First-principles data

r²SCAN+U run on copper manganese oxide (Cu7Mn11O24) [C2/m, #12] finished: mean net atomic charge of Cu from Bader analysis = 0.93 e, mean net atomic charge of Mn from Bader analysis = 1.90 e, mean net atomic charge of O from Bader analysis = -1.14 e
DFT-r2SCAN run on MgCa2AsN [P4/mmm, #123] finished: mean net atomic charge of Ca from Bader analysis = 1.40 e, mean net atomic charge of Mg from Bader analysis = 1.60 e, mean net atomic charge of As from Bader analysis = -2.15 e, mean net atomic charge of N from Bader analysis = -2.25 e
DFT-r2SCAN run on intermetallic VRhPt2 [P4/mmm, #123] finished: mean net atomic charge of V from Bader analysis = 1.37 e, mean net atomic charge of Rh from Bader analysis = -0.18 e, mean net atomic charge of Pt from Bader analysis = -0.60 e
DFT-r2SCAN run on Mg6AgAu5 [Cmmm] finished: mean net atomic charge of Mg from Bader analysis = 1.61 e, mean net atomic charge of Ag from Bader analysis = -1.01 e, mean net atomic charge of Au from Bader analysis = -1.73 e
DFT-r2SCAN run on intermetallic Mg5In6 [C2/m, #12] finished: mean net atomic charge of Mg from Bader analysis = 1.36 e, mean net atomic charge of In from Bader analysis = -1.14 e
r²SCAN+rVV10 run on rubidium gallium iodide (Rb5GaI6) [C2/m, #12] finished: mean net atomic charge of Rb from Bader analysis = 0.82 e, mean net atomic charge of Ga from Bader analysis = 0.60 e, mean net atomic charge of I from Bader analysis = -0.78 e
r²SCAN+rVV10 run on C11H13N3O3 [P21, #4] finished: mean net atomic charge of C from Bader analysis = 0.24 e, mean net atomic charge of H from Bader analysis = 0.30 e, mean net atomic charge of O from Bader analysis = -1.11 e, mean net atomic charge of N from Bader analysis = -1.07 e
r²SCAN+rVV10 run on thallium silver aluminum selenide (TlAg2AlSe4) [I-4, #82] finished: mean net atomic charge of Tl from Bader analysis = 0.77 e, mean net atomic charge of Ag from Bader analysis = 0.34 e, mean net atomic charge of Al from Bader analysis = 2.21 e, mean net atomic charge of Se from Bader analysis = -0.91 e
DFT-r2SCAN run on Mn2FeGe3 [Cmmm] finished: mean net atomic charge of Mn from Bader analysis = 0.35 e, mean net atomic charge of Fe from Bader analysis = 0.05 e, mean net atomic charge of Ge from Bader analysis = -0.25 e
DFT-r2SCAN run on CoNiAs [Amm2] finished: mean net atomic charge of Co from Bader analysis = 0.38 e, mean net atomic charge of Ni from Bader analysis = 0.02 e, mean net atomic charge of As from Bader analysis = -0.40 e
DFT-r2SCAN run on yttrium platinum aluminum silicide (Y2Pt3AlSi4) [P-4m2, #115] finished: mean net atomic charge of Y from Bader analysis = 1.78 e, mean net atomic charge of Pt from Bader analysis = -2.19 e, mean net atomic charge of Al from Bader analysis = 1.86 e, mean net atomic charge of Si from Bader analysis = 0.29 e
DFT-r2SCAN run on scandium platinum antimonide (ScPt6Sb) [P4/mmm, #123] finished: mean net atomic charge of Sc from Bader analysis = 1.74 e, mean net atomic charge of Pt from Bader analysis = -0.46 e, mean net atomic charge of Sb from Bader analysis = 1.04 e
DFT-r2SCAN run on barium gallium oxide (Ba4GaO) [P21/m, #11] finished: mean net atomic charge of Ba from Bader analysis = 0.91 e, mean net atomic charge of Ga from Bader analysis = -2.15 e, mean net atomic charge of O from Bader analysis = -1.49 e
r²SCAN+rVV10 run on SrAcAgS3 [Cmcm] finished: mean net atomic charge of Ag from Bader analysis = 0.18 e, mean net atomic charge of Sr from Bader analysis = 1.57 e, mean net atomic charge of Ac from Bader analysis = 2.03 e, mean net atomic charge of S from Bader analysis = -1.26 e
DFT-r2SCAN run on D024 TiPt3 [P63/mmc] finished: mean net atomic charge of Ti from Bader analysis = 1.71 e, mean net atomic charge of Pt from Bader analysis = -0.57 e
DFT-r2SCAN run on intermetallic Hf3Cu4Sn4 [I-42m, #121] finished: mean net atomic charge of Hf from Bader analysis = 1.56 e, mean net atomic charge of Cu from Bader analysis = -0.85 e, mean net atomic charge of Sn from Bader analysis = -0.32 e
r²SCAN+U+rVV10 run on manganese gold iodide (Mn2AuI8) [C2/m, #12] finished: mean net atomic charge of Mn from Bader analysis = 1.20 e, mean net atomic charge of Au from Bader analysis = 0.15 e, mean net atomic charge of I from Bader analysis = -0.32 e
r²SCAN+U run on calcium manganese fluoride (CaMnF5) [C2/c, #15] finished: mean net atomic charge of Ca from Bader analysis = 1.72 e, mean net atomic charge of Mn from Bader analysis = 2.07 e, mean net atomic charge of F from Bader analysis = -0.76 e
DFT-r2SCAN run on molybdenum aluminum boride (MoAlB4) [Immm, #71] finished: mean net atomic charge of Mo from Bader analysis = 0.89 e, mean net atomic charge of Al from Bader analysis = 2.40 e, mean net atomic charge of B from Bader analysis = -0.82 e
r²SCAN+rVV10 run on CdRbGeAs2 [P-1, #2] finished: mean net atomic charge of Rb from Bader analysis = 0.78 e, mean net atomic charge of Cd from Bader analysis = 0.44 e, mean net atomic charge of Ge from Bader analysis = 0.34 e, mean net atomic charge of As from Bader analysis = -0.78 e
DFT-r2SCAN run on La3FeC4 [C2/m] finished: mean net atomic charge of La from Bader analysis = 1.45 e, mean net atomic charge of Fe from Bader analysis = -0.12 e, mean net atomic charge of C from Bader analysis = -1.06 e
DFT-r2SCAN run on ZnAl2Se4 [I-4] finished: mean net atomic charge of Zn from Bader analysis = 0.83 e, mean net atomic charge of Al from Bader analysis = 2.22 e, mean net atomic charge of Se from Bader analysis = -1.32 e
r²SCAN+U+rVV10 run on VI2·2H2O [P-1, #2] finished: mean net atomic charge of V from Bader analysis = 1.37 e, mean net atomic charge of O from Bader analysis = -1.25 e, mean net atomic charge of H from Bader analysis = 0.60 e, mean net atomic charge of I from Bader analysis = -0.64 e
r²SCAN+U run on KMnP4O12 [C2/m] finished: mean net atomic charge of K from Bader analysis = 0.91 e, mean net atomic charge of Mn from Bader analysis = 1.99 e, mean net atomic charge of P from Bader analysis = 3.88 e, mean net atomic charge of O from Bader analysis = -1.53 e